Computed values

Sr2CeO4 in Pbam
functional: DFT (r2SCAN)
per-axis rms displacement of Sr atoms from equilibrium at 0 K: 0.039 Å
per-axis rms displacement of Ce atoms from equilibrium at 0 K: 0.031 Å
per-axis rms displacement of O atoms from equilibrium at 0 K: 0.060 Å

Ag2HgSiTeS3 in Cm, CB electrons
functional: HSE06 + SOC
S (900 K, doping 1e+18 cm⁻³): -450 μV/K
S (900 K, doping 1e+19 cm⁻³): -261 μV/K
S (900 K, doping 1e+20 cm⁻³): -125 μV/K

Y6MoO12 in R-3
functional: DFT (r2SCAN)
CBM shift per unit temperature at 300 K excluding lattice expansion: -0.40 meV/K
conduction band edge shift due to zero-point motion in a fixed cell: -516 meV
fixed-lattice ΔE_CBM(300 K): -590 meV

AgGeF6 in P-1
functional: DFT (r2SCAN)
constant-volume specific heat capacity at 298 K: 0.554 J/(g K)